Computed values

[the study of a defect (r2SCAN+rVV10, against HSE06's band edges)] Tl2SrXeS2 in R-3m, vacancy on the S sublattice (VS): E_f(defect) at E_F = (E_V + E_C)/2 for the most favorable chemical potentials = 2.34 eV
[DFT-r2SCAN] KTcO4 (potassium tetraoxotechnetate(VII)) in Pnma: net magnetization = 0.00 μ_B/atom
[r2SCAN+rVV10] K3SbI in C2/m: mass density = 2.78 g/cm^3, ΔE vs. competing phases = 71 meV/atom, atomisation energy per atom = 2.35 eV/atom
[DFT-r2SCAN] PtIn in P213: E_form = -0.53 eV/atom